Calculations on gaseous AsOBr (name: bromooxoarsenic) with binary-encounter-Bethe (BEB) theory on G0W0 levels//ωB97X-D3(BJ) (remark: not checked against measurements) yield a peak position of the electron-impact ionization cross section of 69 eV.
Calculations on gaseous AlMe(OtBu) (name: (tert-butoxo)(methyl)aluminium) with binary-encounter-Bethe (BEB) theory on G0W0 levels//ωB97X-D3(BJ) (remark: not checked against measurements) yield a peak position of the electron-impact ionization cross section of 71 eV.
Calculations on gaseous GeF4(NMe3) (name: tetrafluoro(trimethylamine)germanium) with binary-encounter-Bethe (BEB) theory on G0W0 levels//ωB97X-D3(BJ) (remark: not checked against measurements) yield a peak position of the electron-impact ionization cross section of 94 eV.
Calculations on gaseous SiS (name: silicon monosulfide) with binary-encounter-Bethe (BEB) theory on G0W0 levels//ωB97X-D3(BJ) (remark: not checked against measurements) yield a peak position of the electron-impact ionization cross section of 54 eV.
Calculations on gaseous PbO2 (name: lead dioxide) with binary-encounter-Bethe (BEB) theory on G0W0 levels//ωB97X-D3(BJ) (remark: not checked against measurements; too low, as an outer core shell is left out) yield a peak position of the electron-impact ionization cross section of 78 eV.
Calculations on gaseous Mg(thd) (name: (2,2,6,6-tetramethyl-3,5-heptanedionato)magnesium) with binary-encounter-Bethe (BEB) theory on G0W0 levels//ωB97X-D3(BJ) (remark: not checked against measurements) yield a peak position of the electron-impact ionization cross section of 72 eV.
With binary-encounter-Bethe (BEB) theory on G0W0 levels//ωB97X-D3(BJ), we obtain for gaseous GeI (name: iodogermylidyne radical) (remark: not checked against measurements) a peak position of the electron-impact ionization cross section of 48 eV.
Calculations on gaseous ZnMe(hmds) (name: (bis(trimethylsilyl)amido)(methyl)zinc) with binary-encounter-Bethe (BEB) theory on G0W0 levels//ωB97X-D3(BJ) (remark: not checked against measurements) yield a peak position of the electron-impact ionization cross section of 72 eV.
Calculations on gaseous SiHEt2 (name: diethylhydridosilicon) with binary-encounter-Bethe (BEB) theory on G0W0 levels//ωB97X-D3(BJ) (remark: not checked against measurements) yield a peak position of the electron-impact ionization cross section of 67 eV.
Calculations on gaseous ZnCp2 (name: bis(cyclopentadienyl)zinc) with binary-encounter-Bethe (BEB) theory on G0W0 levels//ωB97X-D3(BJ) (remark: not checked against measurements) yield a peak position of the electron-impact ionization cross section of 75 eV.
Calculations on gaseous SnH(OMe)2 (name: hydridodimethoxotin) with binary-encounter-Bethe (BEB) theory on G0W0 levels//ωB97X-D3(BJ) (remark: not checked against measurements) yield a peak position of the electron-impact ionization cross section of 75 eV.
With binary-encounter-Bethe (BEB) theory on G0W0 levels//ωB97X-D3(BJ), we obtain for gaseous OiPr (name: isopropoxyl radical) (remark: not checked against measurements) a peak position of the electron-impact ionization cross section of 80 eV.
Calculations on gaseous BMe2(Me-amd) (name: (N,N'-dimethylacetamidinato)dimethylborane) with binary-encounter-Bethe (BEB) theory on Hartree-Fock orbitals with an ωB97M-V threshold (remark: not checked against measurements) yield a peak position of the electron-impact ionization cross section of 76 eV.
With binary-encounter-Bethe (BEB) theory on G0W0 levels//ωB97X-D3(BJ), we obtain for gaseous AlFBr (name: bromofluoroaluminium) (remark: not checked against measurements) a peak position of the electron-impact ionization cross section of 67 eV.
Calculations on gaseous CHFI (name: fluoroiodomethyl radical) with binary-encounter-Bethe (BEB) theory on G0W0 levels//ωB97X-D3(BJ) (remark: not checked against measurements) yield a peak position of the electron-impact ionization cross section of 70 eV.
With binary-encounter-Bethe (BEB) theory on G0W0 levels//ωB97X-D3(BJ), we obtain for gaseous Si(NMe2)(OH) (name: (dimethylamido)(hydroxo)silicon) (remark: not checked against measurements) a peak position of the electron-impact ionization cross section of 73 eV.
Calculations on gaseous SiCl2(OH2) (name: aquadichlorosilicon) with binary-encounter-Bethe (BEB) theory on G0W0 levels//ωB97X-D3(BJ) (remark: not checked against measurements) yield a peak position of the electron-impact ionization cross section of 68 eV.
Calculations on gaseous GaMe(nPr) (name: methyl(propyl)gallium) with binary-encounter-Bethe (BEB) theory on G0W0 levels//ωB97X-D3(BJ) (remark: not checked against measurements) yield a peak position of the electron-impact ionization cross section of 70 eV.
With binary-encounter-Bethe (BEB) theory on G0W0 levels//ωB97X-D3(BJ), we obtain for gaseous SnFBr (name: bromofluorotin) (remark: not checked against measurements) a peak position of the electron-impact ionization cross section of 66 eV.
Calculations on gaseous In(allyl)2 (name: bis(allyl)indium) with binary-encounter-Bethe (BEB) theory on G0W0 levels//ωB97X-D3(BJ) (remark: not checked against measurements) yield a peak position of the electron-impact ionization cross section of 70 eV.
Calculations on gaseous Sn(OAc) (name: (acetato)tin) with binary-encounter-Bethe (BEB) theory on G0W0 levels//ωB97X-D3(BJ) (remark: not checked against measurements) yield a peak position of the electron-impact ionization cross section of 72 eV.
With binary-encounter-Bethe (BEB) theory on G0W0 levels//ωB97X-D3(BJ), we obtain for gaseous Al(NH2)3 (name: triamidoaluminium) (remark: not checked against measurements) a peak position of the electron-impact ionization cross section of 72 eV.
Calculations on gaseous SiH2(OMe2) (name: (dimethyl ether)dihydridosilicon) with binary-encounter-Bethe (BEB) theory on G0W0 levels//ωB97X-D3(BJ) (remark: not checked against measurements) yield a peak position of the electron-impact ionization cross section of 66 eV.
With binary-encounter-Bethe (BEB) theory on G0W0 levels//ωB97X-D3(BJ), we obtain for gaseous C5Me5H (name: pentamethylcyclopentadiene) (remark: not checked against measurements) a peak position of the electron-impact ionization cross section of 71 eV.
With binary-encounter-Bethe (BEB) theory on G0W0 levels//ωB97X-D3(BJ), we obtain for gaseous SbOCl2 (name: dichlorooxoantimony) (remark: not checked against measurements) a peak position of the electron-impact ionization cross section of 70 eV.
Calculations on gaseous SiMe2(vinyl) (name: dimethyl(vinyl)silicon) with binary-encounter-Bethe (BEB) theory on G0W0 levels//ωB97X-D3(BJ) (remark: not checked against measurements) yield a peak position of the electron-impact ionization cross section of 66 eV.
With binary-encounter-Bethe (BEB) theory on G0W0 levels//ωB97X-D3(BJ), we obtain for gaseous As(SH) (name: (sulfanyl)arsenic) (remark: not checked against measurements) a peak position of the electron-impact ionization cross section of 55 eV.